Calculations on NaGaO2 (space group R-3m) (wavelength: 589) with HSE06 with independent particles, at 589 nm yield an index of refraction at λ = 589 nm (HSE06, if hν is below the direct bandgap) of 1.77 and an optical birefringence at λ = 589 nm calculated from HSE06 bands (provided ħω is below the direct bandgap) of 0.068.
With HSE06 with independent particles, at 589 nm, we obtain for ilmenite-type LiNbO3 (space group R-3) (wavelength: 589) an index of refraction at λ = 589 nm (HSE06, if hν is below the direct bandgap) of 2.07 and an optical birefringence at λ = 589 nm calculated from HSE06 bands (provided ħω is below the direct bandgap) of 0.238.
Calculations on bismuth oxide (space group Pccn) (wavelength: 589) with HSE06 with independent particles, at 589 nm yield an index of refraction at λ = 589 nm (HSE06, if hν is below the direct bandgap) of 2.18 and an optical birefringence at λ = 589 nm calculated from HSE06 bands (provided ħω is below the direct bandgap) of 0.118.
Calculations on NiPdF6 (space group R-3) (wavelength: 589) with HSE06 with independent particles, at 589 nm yield an index of refraction at λ = 589 nm (HSE06, if hν is below the direct bandgap) of 1.95 and an optical birefringence at λ = 589 nm calculated from HSE06 bands (provided ħω is below the direct bandgap) of 0.043.
Calculations on SrPbGeO4 (space group P212121) (wavelength: 589) with HSE06 with independent particles, at 589 nm yield an index of refraction at λ = 589 nm (HSE06, if hν is below the direct bandgap) of 1.96 and an optical birefringence at λ = 589 nm calculated from HSE06 bands (provided ħω is below the direct bandgap) of 0.010.
With HSE06 with independent particles, at 589 nm, we obtain for BaCa2(AsO4)2 (space group R-3) (wavelength: 589) an index of refraction at λ = 589 nm (HSE06, if hν is below the direct bandgap) of 1.77 and an optical birefringence at λ = 589 nm calculated from HSE06 bands (provided ħω is below the direct bandgap) of 0.002.